nickel (space group Fm3̄m, cubic) by GGA-PBEsol -> minimum eigenvalue of the electron-phonon resistivity tensor ρe-ph at 300 K 1.68 μΩ-cm, average current spin polarisation with electron–phonon scattering alone 74 %, abs(mean current spin polarization), e–ph scattering only 74 %, max. current spin polarization P_max over all directions (e–ph scattering only) 74 %